r2SCAN molecular dynamics predicts that one impact of a neutral 14 eV Ar atom on graphite(0001) slab (45° off normal, 0 K slab, initial line of flight 1.47 and 0.92 Å from two outermost-layer C atoms) (remark: one trajectory, not a mean) has an Ar projectile depth at deepest penetration (from the topmost host atom, positive downward) of -1.62 Å, a smallest projectile–C internuclear distance during the collision of 2.02 Å and a largest kinetic energy acquired by a recoiling C atom of the target of 1.29 eV. r2SCAN molecular dynamics gives one impact of a neutral 50 eV Ar atom on clean Si(100)-p(2×2) with buckled dimers (incident at 30° from the normal, on a line that passes 0.40 Å from Si 0.7 Å below the top and 1.33 Å from Si 1.4 Å below the top, slab at 0 K) (remark: the slab is thin for this impact; one trajectory, not a mean) an Ar projectile depth at deepest penetration (from the topmost host atom, positive downward) of -0.04 Å.